According to OFR2, Sn at the Zn position (Sn$_{Zn}$) in Ti$_4$AuZnC$_2$ (space group P$\bar{6}$m2, #187) (sublattice concentration 1/4) has a mean density of states in a window of roughly ±0.4 eV centred on E$_F$ of 0.627 states/eV per atom.
At the SCAN+rVV10 level, P substituting for S (site 2 of 5) in Sn3Ge2S5Se5 (space group P1) (1 in 10) (remark: doubtful: it includes the strain energy of another functional's geometry) shows a ΔE$_{sub}$ of 1.98 eV.
At the GW (G0W0 from r2SCAN) level, the SrSn$_2$Se$_3$ (10$\bar{1}$0) surface (space group P$\bar{3}$m1, #164) (11.1 Å thick layer) shows a theoretical E$_{gap}$ of 1.39 eV.
At the LDA level, Zr at the Ca position (Zr$_{Ca}$) in ordered Ba$_{0.5}$Ca$_{0.5}$Au (space group P4/mmm, #123) (sublattice concentration 1/8) shows a mean density of states in a window of roughly ±0.4 eV centred on E$_F$ of 0.686 states/eV per atom.
According to PBEsol, the neutral Ba vacancy (V$_{Ba}$) in Ba$_6$Pt$_2$Au (space group P$\bar{3}$1m, #162) (27-atom supercell, referenced to the pure elements) has an E$_{form}$ of 2.14 eV.
At the PBEsol level, Hg at the In position (Hg$_{In}$) (11-fold site) in ScAuIn$_5$ (space group P4/mmm, #123) (sublattice concentration 1/20) shows a mean density of states in a window of roughly ±0.4 eV centred on E$_F$ of 0.441 states/eV per atom.
According to SevenNet-l3i5 (machine-learned potential), BaSrTiSnO6 (space group F-43m) has a VRH shear modulus G of 89.84 GPa, a Hill-averaged Young's modulus of 225.2 GPa, a maximum phonon frequency at Γ (simulation cell) of 767.9 cm⁻¹, a Poisson's ratio from the Hill-averaged bulk and shear moduli of 0.253, a longitudinal wave speed c$_L$ in a polycrystal of 6.731 km s⁻¹ and a speed of sound (shear waves, polycrystal) of 3.869 km s⁻¹.
According to LDA (VWN), the TmPt$_3$ (111) surface (space group Pm$\bar{3}$m, #221) (4.7 Å thick layer) has a net magnetic moment μ of 0.42 μB per atom.
At the PBEsol level, the (010) surface of Ca2MnO4 (space group Pbam) (9.2 Å film) shows a net magnetic moment μ of 0.43 μB per atom.
At the HSE06 level, the La$_3$Si$_2$C$_2$ (100) surface (space group I4/mmm, #139) (7.6 Å thick layer) (remark: doubtful: it includes the strain energy of another functional's geometry) shows a γ$_{surf}$ of 1.15 J/m2.
According to r2SCAN+SOC, Heusler Rh2CuSn (space group Fm-3m) (remark: doubtful: it includes the strain energy of another functional's geometry) has an E$_{form}$ of -0.36 eV atom⁻¹.
At the MACE-MPA-0 (machine-learned potential) level, the (11-20) surface of ScSnO2 (space group R-3m) (4.8 Å film) shows a γ$_{surf}$ of 1.09 J/m2.